Computed values

Sc2InGa3N6 (Pm), +1.5% biaxial strain in the (010) plane, other dimensions held | PET-OMat-S (machine-learned potential) | energy relative to the unstrained cell: 6.848 meV/atom | mean in-plane stress, positive in tension: 6.403 GPa
AuSbTe₂ (R3m), ε_biax = -1.5% in the (0001) plane | PBE (remark: doubtful) | energy relative to the unstrained cell: 1.382 meV/atom
Cd₅ZnS₃Se₃ (P3m1), ε_biax = +0.5% in the (0001) plane | r2SCAN | energy relative to the unstrained cell: 0.229 meV/atom | mean in-plane stress, positive in tension: 0.423 GPa
ordered Sn₀.₃Ge₀.₄Si₀.₃ (Cm), ε_biax = +3% in the (112̄0) plane | vdW-DF-C09 | energy relative to the unstrained cell: 16.80 meV/atom | mean in-plane stress, positive in tension: 3.167 GPa
Ga₂AlP₃ (I4̄m2), ε_biax = -1% in the (110) plane | GFN1-xTB (tight binding) | energy relative to the unstrained cell: 1.479 meV/atom | mean in-plane stress, positive in tension: -1.090 GPa
VSi (Amm2), under uniaxial strain of +1% in the [001] direction | MACE-MPA-0 (machine-learned potential) (remark: doubtful: it relaxed to a cell whose proportions differ from the given one's by over 8%) | energy relative to the unstrained cell: 0.287 meV/atom | uniaxial stress, positive in tension: 0.699 GPa
ScSi2NbO8 (I-4m2), -3.6% biaxial strain in the (110) plane | MACE-MPA-0 (machine-learned potential) | energy relative to the unstrained cell: 28.75 meV/atom | mean in-plane stress, positive in tension: -11.90 GPa
cubic LAO (Pm3̄m), under uniaxial strain of +1.6% in the [111] direction | PBE | energy relative to the unstrained cell: 3.025 meV/atom | uniaxial stress, positive in tension: 5.462 GPa
3R-WS2 (R3m), +0.8% uniaxial strain along [11-20] | MACE-MPA-0+D3(BJ) (machine-learned potential) | energy relative to the unstrained cell: 0.888 meV/atom | uniaxial stress, positive in tension: 1.981 GPa
manganese(II) telluride (P6₃/mmc), ε_biax = +2% in the (0001) plane | SevenNet-l3i5 (machine-learned potential) (remark: doubtful: it relaxed to a cell whose proportions differ from the given one's by over 8%) | energy relative to the unstrained cell: 5.527 meV/atom | mean in-plane stress, positive in tension: 1.961 GPa
ordered Ga₀.₅Al₀.₅As₀.₅Sb₀.₅ (P3m1), ε_biax = +0.8% in the (0001) plane | LDA | energy relative to the unstrained cell: 1.484 meV/atom | mean in-plane stress, positive in tension: 1.170 GPa
C₂Si₃ (Cm), under uniaxial strain of -2.4% in the [100] direction | non-SCC DFTB (tight binding) | energy relative to the unstrained cell: 4.039 meV/atom | uniaxial stress, positive in tension: -1.858 GPa
SnGe5 (Imm2), +2.4% biaxial strain in the (100) plane | GFN1-xTB (tight binding) | energy relative to the unstrained cell: 11.11 meV/atom | mean in-plane stress, positive in tension: 2.814 GPa
ordered Al₀.₁₂₅In₀.₁₂₅Ga₀.₇₅Sb₀.₇₅As₀.₂₅ (Imm2), under uniaxial strain of -0.8% in the [010] direction | PET-OMat-S+D3(BJ) (machine-learned potential) | energy relative to the unstrained cell: 0.426 meV/atom | uniaxial stress, positive in tension: -0.608 GPa
Ag3AsSe3 (R3c), +1% biaxial strain in the (0001) plane | PET-OMAD-S (machine-learned potential) | energy relative to the unstrained cell: 0.722 meV/atom | mean in-plane stress, positive in tension: 0.548 GPa
Li₂MgMn₃O₈ (R3̄m), under uniaxial strain of +1.2% in the [0001] direction | PET-OMat-S (machine-learned potential) | energy relative to the unstrained cell: 0.695 meV/atom | uniaxial stress, positive in tension: 1.806 GPa
BaPCl (Cc), -2% biaxial strain in the (001) plane | r2SCAN | energy relative to the unstrained cell: 4.335 meV/atom | mean in-plane stress, positive in tension: -1.040 GPa
GeSi₂ (P3m1), ε_biax = -2.4% in the (112̄0) plane | Tersoff (force field) | energy relative to the unstrained cell: 15.19 meV/atom | mean in-plane stress, positive in tension: -5.014 GPa
ordered Sn₀.₀₆₂₅Si₀.₄₃₇₅Ge₀.₅ (Cm), ε_biax = +2.4% in the (100) plane | PBE | energy relative to the unstrained cell: 13.00 meV/atom | mean in-plane stress, positive in tension: 3.627 GPa
GeSi11 (Pmm2), +3% uniaxial strain along [010], other dimensions held | MACE-MPA-0 (machine-learned potential) | energy relative to the unstrained cell: 8.734 meV/atom | uniaxial stress, positive in tension: 4.408 GPa
NiCuAl (I4mm), ε_biax = -1% in the (100) plane | PET-OMat-S (machine-learned potential) | energy relative to the unstrained cell: 0.326 meV/atom | mean in-plane stress, positive in tension: -0.330 GPa
anti-CdCl2-type caesium oxide (R3̄m), ε_biax = -0.75% in the (0001) plane | PET-MAD-S 1.6 (machine-learned potential) (remark: doubtful: it relaxed to a cell whose proportions differ from the given one's by over 8%) | energy relative to the unstrained cell: 0.182 meV/atom | mean in-plane stress, positive in tension: -0.111 GPa
Bi₂Sb₄Te₉ (P3̄m1), biaxially strained by -4.5% in the (0001) plane, cell otherwise fixed | PBE+D3(BJ) | energy relative to the unstrained cell: 43.69 meV/atom | mean in-plane stress, positive in tension: -4.937 GPa
KSc₃VP₄ (P4̄3m), ε_biax = +2.4% in the (001) plane | PET-OMat-S (machine-learned potential) | energy relative to the unstrained cell: 6.112 meV/atom | mean in-plane stress, positive in tension: 1.473 GPa
anti-Ruddlesden–Popper Ca₄Bi₂O, +3% strain along the [001] axis, no transverse cell relaxation | PBE+D3(BJ) | energy relative to the unstrained cell: 5.986 meV/atom | uniaxial stress, positive in tension: 2.317 GPa
c-boron phosphide, ε_biax = -1.5% in the (001) plane | LDA | energy relative to the unstrained cell: 6.608 meV/atom | mean in-plane stress, positive in tension: -6.385 GPa
CdZnW2O8 (P2), +4.5% shear strain between [001] and [010] | PBEsol | energy relative to the unstrained cell: 4.444 meV/atom | shear stress: 2.674 GPa
MgH₂MoO₅ (P1̄), under uniaxial strain of +2% in the [001] direction | MACE-MPA-0+D3(BJ) (machine-learned potential) | energy relative to the unstrained cell: 1.375 meV/atom | uniaxial stress, positive in tension: 1.782 GPa
cubic ruthenium(VIII) oxide, biaxially strained by +2.4% in the (111) plane, cell otherwise fixed | r2SCAN+D3(BJ) | energy relative to the unstrained cell: 0.694 meV/atom | mean in-plane stress, positive in tension: 0.734 GPa
ordered MgZr₀.₅Ti₀.₅S₃ (R3), under uniaxial strain of -3% in the [112̄0] direction | PBE | energy relative to the unstrained cell: 5.129 meV/atom | uniaxial stress, positive in tension: -2.659 GPa
Sr3HfZr2O9 (P4/mmm), +2% uniaxial strain along [001], other dimensions held | PET-OMat-S (machine-learned potential) | energy relative to the unstrained cell: 5.297 meV/atom | uniaxial stress, positive in tension: 5.689 GPa
YScN2 (P3m1), +3% uniaxial strain along [0001] | PBE | energy relative to the unstrained cell: 12.01 meV/atom | uniaxial stress, positive in tension: 10.11 GPa